First-principles data

zinc blende BaS by LDA => calculated E_gap 2.51 eV; vs experiment: BaS (NaCl structure, Fm-3m): band gap = 3.81 eV (2 K, indirect, X-Gamma)